B2GP-PLYP-D3(BJ)//ωB97X-D3(BJ) run on gas-phase dissociative ionization e⁻ + iPr → CH3CH⁺ (rearranged) + CH3 + 2 e⁻, parent molecule: isopropyl radical (remark: not checked against measurements) finished: 0 K thermochemical threshold energy = 11.40 eV
HSE06 on r2SCAN geometries run on germanium (Fd3̄m, no. 227), As substituting for Ge at the 90° Shockley partial, Burgers vector 1/6⟨112⟩, line along ⟨110⟩, glide plane (111), core structure: glide set, with the double-period reconstruction, one defect per 16.1 Å of line (remark: not checked against measurements; an electronic state is unsure) finished: stable q (core site, E_F − E_V = E_g/2) = 1 e, thermodynamically stable defect charge state in bulk, midgap Fermi level = 1 e, (+1/-1) transition level above the bulk valence band maximum for the defect at the dislocation core = 0.56 eV